Calculated properties

Formula; Symmetry; Theory; Computed TASK band gap indirectness (E_dir − Eg) [eV]
Ba2In2O5; Ima2; TASK; 0.00
Ca10(PO4)6Se; P-3; TASK; 0.00
rhombohedral ScSbO₃; R3m; TASK; 0.09
CaAl2As2; R-3m; TASK; 1.36
monoclinic Cd₂ZnSe₃; Cc; TASK; 0.00
tetragonal Na₃CuO₂; P4₂/mnm; TASK; 0.00
cubic In₃GaP₄; P-43m; TASK; 0.00
monoclinic BaCaBr₄; P2/c; TASK; 0.00
tetragonal InAlP₂; P-4m2; TASK; 0.44
tetragonal MgZn₃Te₄; I-42m; TASK; 0.00
tetragonal Cs₂Ag₂HfS₄; P4₂/mcm; TASK; 0.31
monoclinic AgZnGaS₃; Cm; TASK; 0.06